H-passivated Ge(100)-2×1 with each dimer atom bonded to one H, reaction Ge-H* + SiMe3(NMe2) → Ge-NMe2* + SiHMe3 (SiMe3(NMe2) = (dimethylamino)trimethylsilane), supercell area of 1.28 nm²; r²SCAN+rVV10; r(Ge–N) for the bond formed, product structure 1.86 Å
bulk PbF2 in Fm-3m, etch reaction PbF2(s) + Hhfac(g) → PbF(hfac)(g) + HF(g); ωB97M-V//r²SCAN+rVV10 (remark: only r2SCAN+rVV10 has a lab check's verdict); overall reaction energy per atom removed 2.00 eV
Al(CH3)I2/Al3Ti(110) (Al-terminated); RPBE//rev-vdW-DF2 (remark: the same calculation in rev-vdW-DF2 missed its lab check; some starts fell apart, so it may be short-lived); adsorption energy E_ads (negative = bound) -1.04 eV; formation energy relative to Al(s), CH4(g), HI(g) and H2(g) -2.28 eV
baddeleyite-type hafnium oxide, substitutional fluorine on the oxygen site next to fluorine at an interstitial site, charge +1, spin 1/2, on the O site with 3 Hf at a mean 2.08 Å, about C1 symmetry, nucleus: Hf with 7 O at 2.05 to 2.24 Å, 3.06 Å from the atom with the most spin; PBEsol on HSE06 geometries (remark: a lower, rearranged state exists); Voronoi spin population of the atom -0.005 electrons
vanadium trialuminide in I4/mmm, substitutional Al on the V sublattice paired with a single V vacancy, D0_22 structure; RPBE (remark: the same calculation in r2SCAN missed its lab check on diffusion in compounds; uses lower magnetic states in which it wasn't relaxed); E_m in the basal plane 3.51 eV; activation energy for diffusion in the basal plane (formation + migration), stoichiometric crystal at 300 °C 6.43 eV; migration energy E_m (∥ c) 4.24 eV; defect formation energy plus migration barrier along the c axis, stoichiometric crystal at 300 °C 7.17 eV; migration energy along c, referenced to the lowest-energy metastable state on the migration path 3.95 eV
gas-phase reaction WF6(NH2Me) → WF6 + MeNH2; ωB97M(2)//PBE0-D3(BJ) (remark: this method missed its lab check); bond dissociation enthalpy at 298 K 63.5 kJ/mol
otherwise hydrogen-covered silicon (110) surface, reaction SiCl4(g) → SiCl3* + Cl* (dissociative adsorption) at two bonded surface atoms (bare Si and bare Si), surface supercell of 1.25 nm²; HSE06-D3(BJ)//r²SCAN+rVV10 (remark: r2SCAN+rVV10 missed its lab check on barriers); activation barrier from the adsorbed state 0.35 eV; relative energy of the transition state (zero = separated reactants) -0.17 eV; activation energy of the reverse reaction 2.30 eV; max(E_j − E_i) over all states i and later states j of the reaction path 0.35 eV
the gas-phase dissociative electron attachment e⁻ + MgH(OH) → Mg(OH)⁻ + H; B2GP-PLYP-D3(BJ)//ωB97X-D3(BJ) (remark: not checked against measurements); thermochemical threshold at 0 K 1.81 eV